Calculated properties

N_O at the head-to-tail 90° (011) DW in o-HfO2 (Pca21), a twin that exchanges b and c, by the operation (a,c,b), charge -1, defect at (0.25, 0.75, 0.25) of the non-polar parent's cell, O site 3-fold in one domain and 4-fold in the other, one defect per 74 Å² of wall; r2SCAN+rVV10; shortest bond of N (at its best place at the wall): 2.05 Å; Bader charge of N (at its best place at the wall): -1.74 e; shortest bond of N (in its preferred domain): 2.06 Å; Bader charge of N (in its preferred domain): -1.74 e
N dopant on the O site at the 180° (010) domain wall in orthorhombic Pca2_1 ZrO2, with the tetragonal pattern reversed and the polar layers in register, which is locally Pbca, charge -1, defect at (0.25, 0.75, 0.25) of the non-polar parent's cell, 3-fold O site, one defect per 54 Å² of wall; r2SCAN+rVV10; shortest bond of N (at its best place at the wall): 2.01 Å; Bader charge of N (at its best place at the wall): -1.65 e; shortest bond of N (in its preferred domain): 2.00 Å; Bader charge of N (in its preferred domain): -1.65 e
Ta in place of Hf paired with N in place of O at the 180° domain wall on (010) in polar orthorhombic (Pca21) Hf0.5Zr0.5O2, with the tetragonal pattern reversed and the polar layers in register, which is locally Pbca, cations ordered in planes that alternate along c, charge 0, defect at (0, 0, 0) and (0.25, -0.25, 0.25) of the non-polar parent's cell, 3-fold O site, one defect per 53 Å² of wall; r2SCAN+rVV10; shortest bond of N (in its preferred domain): 1.92 Å; Bader charge of N (in its preferred domain): -1.60 e